Task: estimate the PBEsol result for SrMnF6 (R-3m).
Answer: average volume per atom 12.3 Å3/atom

Task: estimate the HSE12s result for the (11-20) surface of V<sub>4</sub>GeSiN<sub>2</sub> (P-6m2) (5.9 Å slab).
Answer: near-Fermi-level density of states (DOS, window half-width ≈ 0.2 eV) 0.514 states/eV per atom

Q: What does PBEsol give for BiSb<sub>3</sub>O<sub>2</sub>S<sub>4</sub> (Cm)?
A: The formation enthalpy is -0.61 eV atom⁻¹.

Q: What does r2SCAN give for La<sub>6</sub>SiGe<sub>2</sub>Se<sub>3</sub> (C2/m)?
A: The a is 19.20 angstrom, the lattice parameter b is 4.393 angstrom and the unit-cell parameter c is 8.818 angstrom.

Task: estimate the r²SCAN+D3(BJ)-ATM result for the (010) surface of Ga<sub>2</sub>Ti<sub>2</sub>O<sub>7</sub> (P2<sub>1</sub>/c) (14.7 Å slab).
Answer: valence band maximum below the vacuum level 7.56 eV

Task: estimate the HSE03 result for the (110) surface of Hf<sub>2</sub>Zr<sub>2</sub>NbN<sub>5</sub> (I4mm) (9.0 Å slab).
Answer: E<sub>vac</sub> − E<sub>F</sub> 2.14 eV

Q: What does r2SCAN give for CdIn<sub>2</sub>SnAsP<sub>3</sub> (Cm)?
A: The calculated density is 4.963 g/cm^3, the mean nearest-neighbour (NN) spacing is 2.549 angstrom, the a is 8.442 angstrom, the lattice parameter b is 8.444 angstrom, the unit-cell parameter c is 7.247 angstrom and the conventional-cell β is 125.5 °.

Q: What does PBEsol give for BaSrRu2O6 (I-42m)?
A: The formation enthalpy is -1.86 eV atom⁻¹.

Q: What does r²SCAN+D3(BJ) give for a neutral silicon vacancy (next to 4 Si, 1 Ti and 3 V) in TiVSi<sub>4</sub> (C2/m) (supercell size: 36 atoms)?
A: The near-Fermi-level density of states (DOS, window half-width ≈ 0.4 eV) is 0.333 states/eV per atom.

Task: estimate the PBEsol result for Cs<sub>2</sub>Co<sub>3</sub>S<sub>4</sub> (C2/m) (remark: doubtful: it relaxed to a cell whose proportions differ from the given one's by over 8%).
Answer: near-Fermi-level density of states (DOS, window half-width ≈ 0.4 eV) 0.791 states/eV per atom, spin polarization P close to the Fermi level 3.16 % and maximum spin magnetic moment on a single atom 0.733 μ_B

Q: What does r²SCAN+SOC give for a titanium dopant on a scandium site (next to 10 Cu and 8 Ni) in Sc<sub>2</sub>Ni<sub>5</sub>Cu<sub>5</sub> (Pmmm) (sublattice concentration 1/4)?
A: The near-Fermi-level density of states (DOS, window half-width ≈ 0.4 eV) is 0.786 states/eV per atom.

Task: estimate the r2SCAN result for LaLuGa2O6 (R32) (remark: doubtful: the cell and its end members may not have kept one structure).
Answer: LaGaO<sub>3</sub>–LuGaO<sub>3</sub> mixing energy (R-3c endmembers as reference) 20.16 meV per atom

Task: estimate the PET-OMat-S (machine-learned potential) result for Fe<sub>4</sub>Pd<sub>4</sub>Ni<sub>5</sub> (I4/m).
Answer: compression modulus 169 GPa

Task: estimate the SCAN+rVV10 result for Zr<sub>3</sub>Fe<sub>2</sub>Cu (P4/mmm).
Answer: near-Fermi-level density of states (DOS, window half-width ≈ 0.2 eV) 0.526 states/eV per atom

Task: estimate the PBEsol result for a magnesium dopant on a zinc site (next to 2 Pd and 10 Zn) in PdZn<sub>8</sub> (I4/mmm) (sublattice concentration 1/24).
Answer: near-Fermi-level density of states (DOS, window half-width ≈ 0.4 eV) 0.274 states/eV per atom

Q: What does rev-vdW-DF2 give for the (10-10) surface of ZrIrP (P-62m) (11.0 Å slab) (remark: doubtful: it includes the strain energy of another functional's geometry)?
A: The surface energy is 2.37 J/m².

Q: What does MACE-MPA-0 (machine-learned potential) give for a neutral hafnium antisite on the titanium site (site 1 of 2) in HfTi<sub>3</sub>O<sub>8</sub> (Immm) (36-atom cell, chemical potentials of the pure elements)?
A: The energy of formation is -1.34 eV.

Q: What does r2SCAN give for BiSbTe (Pnma)?
A: The calculated E<sub>gap</sub> (HOMO-LUMO) is 0.200 eV and the calculated maximum gap around the Fermi energy is 0.202 eV.

Q: What does HSE06 give for the (110) surface of V<sub>8</sub>Mo<sub>3</sub> (C2/m) (7.9 Å slab)?
A: The E<sub>vac</sub> − E<sub>F</sub> is 4.09 eV.

Q: What does BEEF-vdW give for the (100) surface of CeRh2B2C (I4/mmm) (3.8 Å film)?
A: The E<sub>vac</sub> − E<sub>F</sub> is 4.25 eV.

Q: What does PBEsol+DMFT give for a silver dopant on an antimony site in permingeatite (Cu<sub>3</sub>SbSe<sub>4</sub>) (sublattice concentration 1/4)?
A: The highest long-lived on-site d-electron moment in the paramagnetic (PM) phase is 0.009 μ_B and the highest instantaneous on-site magnetic moment of the d electrons is 0.342 μ_B.

Task: estimate the PBEsol+DMFT result for a platinum dopant on a palladium site in Fe<sub>2</sub>RhPd (P4/mmm) (sublattice concentration 1/8).
Answer: highest long-lived on-site d-electron moment in the paramagnetic (PM) phase 2.508 μ_B and highest instantaneous on-site magnetic moment of the d electrons 2.772 μ_B

Q: What does r²SCAN+SOC give for BiInS<sub>3</sub> (Pnma)?
A: The average volume per atom is 24.7 Å3/atom.

Q: What does r²SCAN+rVV10 give for Mg<sub>2</sub>NiSi (P6<sub>3</sub>/mmc) (remark: doubtful: it includes the strain energy of another functional's geometry)?
A: The formation enthalpy is -0.27 eV atom⁻¹.

Q: What does PBEsol give for a free-standing 2D crystal of mercuric iodide (HgI<sub>2</sub>)?
A: The valence band maximum below the vacuum level is 6.36 eV.

Q: What does r²SCAN+SOC give for the (100) surface of Pt2CuIn (I4/mmm) (6.0 Å film)?
A: The E<sub>vac</sub> − E<sub>F</sub> is 4.76 eV.

Q: What does r2SCAN give for Ta<sub>5</sub>Mo<sub>4</sub> (I4/mmm)?
A: The formation enthalpy is -0.17 eV atom⁻¹.

Task: estimate the r²SCAN+SOC result for a strontium dopant on a barium site in BaMgAg<sub>2</sub>In<sub>2</sub> (C2/m) (sublattice concentration 1/4).
Answer: near-Fermi-level density of states (DOS, window half-width ≈ 0.4 eV) 0.456 states/eV per atom

Task: estimate the r²SCAN+SOC result for the (110) surface of MgHf<sub>2</sub>Zr (P4mm) (8.8 Å slab) (remark: doubtful: it includes the strain energy of another functional's geometry).
Answer: surface energy 1.65 J/m²

Q: What does rVV10 give for copper(II) sulfate (CuSO<sub>4</sub>) (P2<sub>1</sub>/m) (remark: not the ground state)?
A: The direction-averaged hole mass m<sub>h</sub> (harmonic mean) is 2.320 m_e and the maximum spin magnetic moment on a single atom is 0.601 μ_B.
When CuSO4 (Pnma) is measured, the ordered moment is 0.83 μB (for Cu, 4.2 K).

Q: What does PBEsol give for Ir<sub>3</sub>Rh<sub>5</sub>Co<sub>8</sub> (P3m1)?
A: The formation enthalpy is 0.08 eV atom⁻¹.

Task: estimate the GAM result for a bromine dopant on a carbon site in rock-salt hafnium carbide (sublattice concentration 1/16).
Answer: near-Fermi-level density of states (DOS, window half-width ≈ 0.4 eV) 0.221 states/eV per atom